Computed values

mitrofanovite Pt3Te4 | MACE-MPA-0 (machine-learned potential) (remark: doubtful: it includes the strain energy of another functional's geometry) | formation energy per atom -0.40 eV per atom
LaNaO6Zr2 [R3] | MACE-MPA-0 (machine-learned potential) | formation energy per atom -3.29 eV per atom
CuPdTi [P6/mmm] | DFT-PBEsol | formation energy per atom -0.22 eV per atom
Cs2F6Hg [Fm-3m] | DFT (LDA) | formation energy per atom -1.98 eV per atom
Co3Cu2Nb4Ni3 [Pm] | hybrid DFT (HSE06) | formation energy per atom 0.20 eV per atom
PbSeTeZn [P3m1] | DFT (r2SCAN) | formation energy per atom -0.47 eV per atom
LiO4RbW [P63] | hybrid DFT (HSE06) | formation energy per atom -2.26 eV per atom
SeO2 [P21] | HSE06+D3(BJ) (remark: doubtful: it includes the strain energy of another functional's geometry) | formation energy per atom -0.65 eV per atom [observed: SeO2 (P42/mbc): formation enthalpy = -225.39 kJ/mol (298.15 K, weighted mean of three determinations, combustion calorimetry)]
CaC2 [P-1], started as P-1 (form 1) | PBEsol+D3 (remark: doubtful: it includes the strain energy of another functional's geometry) | formation energy per atom 0.08 eV per atom [observed: CaC2 (α): formation enthalpy = -62.8 kJ/mol (298 K)]
silicon disulfide (SiS2) [Pa-3] | HSE06+D3(BJ) (remark: doubtful: it includes the strain energy of another functional's geometry) | formation energy per atom -0.38 eV per atom [observed: SiS2 (Ibam): formation enthalpy = -250.6 kJ/mol (298 K)]
CFN [P4/nmm] | PET-MAD-S 1.6+D3(BJ) (machine-learned potential) | formation energy per atom -0.15 eV per atom
Cr2HgN [Pmmn] | DFT (r2SCAN) (remark: doubtful: it includes the strain energy of another functional's geometry) | formation energy per atom -0.06 eV per atom
Y2CoIr2Pd [C2/m] | hybrid DFT (HSE06) (remark: not the ground state) | formation energy per atom -0.81 eV per atom
HgSeTe2Zn2 [C222] | BLYP (remark: doubtful: it includes the strain energy of another functional's geometry) | formation energy per atom -0.28 eV per atom
ordered Nb0.5Ta0.5C [P3m1] | vdW-DF-cx (remark: doubtful: it includes the strain energy of another functional's geometry) | formation energy per atom -0.07 eV per atom
CrFeB4 [P6/mmm] | DFT (r2SCAN) (remark: doubtful: it relaxed to a cell whose proportions differ from the given one's by over 8%) | formation energy per atom -0.15 eV per atom
Br6GeSr [Fm-3m] | MS2 (remark: doubtful: it includes the strain energy of another functional's geometry) | formation energy per atom -1.03 eV per atom
Hf5N3Si2 [R-3m] | N12 | formation energy per atom -1.31 eV per atom
Ir7Mn [I4/mmm] | SevenNet-l3i5 (machine-learned potential) | formation energy per atom -0.09 eV per atom
Hf3Sb2 [R-3m] | MACE-MPA-0 (machine-learned potential) | formation energy per atom -0.31 eV per atom
CHf3N2Nb [Imm2] | SOGGA11 | formation energy per atom -1.30 eV per atom
CsPbCoH6 [Cm] | DFT-PBEsol | formation energy per atom -0.08 eV per atom
AlCa2NbO6 [Fm-3m] | SevenNet-l3i5 (machine-learned potential) | formation energy per atom -2.90 eV per atom
Na2H4ScO4Cl [P4/nmm] | MACE-MPA-0+D3(BJ) (machine-learned potential) | formation energy per atom -1.89 eV per atom
SnW3 [Pm-3n] | DFT (LDA) | formation energy per atom 0.31 eV per atom
Nb2Re2S7Te [Pm] | DFT (LDA) (remark: doubtful: it includes the strain energy of another functional's geometry) | formation energy per atom -0.98 eV per atom
Ag6GeIn [Fmmm] | WC (remark: doubtful: it includes the strain energy of another functional's geometry) | formation energy per atom 0.02 eV per atom
ordered Mg0.5Zn0.25Cd0.25O [P-1] | SCAN (remark: doubtful: it includes the strain energy of another functional's geometry) | formation energy per atom -2.17 eV per atom
Mo5RhPt2 [P3m1] | MACE-MPA-0 (machine-learned potential) | formation energy per atom 0.05 eV per atom
Cu6MnRh [Fmmm] | MACE-MPA-0 (machine-learned potential) | formation energy per atom 0.00 eV per atom
Mg4RhAu [Cmmm] | vdW-DF3-opt2 | formation energy per atom -0.39 eV per atom
BaAgCrTe3 [P21/m], spins ferromagnetic | DFT (r2SCAN) | formation energy per atom -0.90 eV per atom